CsCl-type RuAl(110) with one O adatom per surface cell, slab cell with in-plane area A = 101 Å^2 by DFT-r2SCAN → mean Al-O bond length between added atoms and substrate 1.79 angstrom, mean Ru-O bond length between added atoms and substrate 2.01 angstrom
Al-terminated θ-CuAl2(100) with one adsorbed O atom per cell, cut with its top layer 1.09 Å above the next (Al) layer, 115 Å² surface cell by DFT-r2SCAN (remark: the bare face reconstructs in this cell) → mean Al-O bond length between added atoms and substrate 1.85 angstrom
Al-terminated CsCl-type NiAl(111) with 7.8 O atoms per nm², deposited at random and annealed, mean over 2 configurations, 128 Å² surface unit cell by DFT-r2SCAN → mean Al-O bond length between added atoms and substrate 1.77 angstrom, mean Ni-O bond length between added atoms and substrate 2.04 angstrom
CsCl-type IrAl(110) with an ordered adlayer of one O atom per primitive surface cell, primitive surface cell by DFT-r2SCAN (remark: the layer's order was imposed) → mean Al-O bond length between added atoms and substrate 1.80 angstrom, mean Ir-O bond length between added atoms and substrate 2.15 angstrom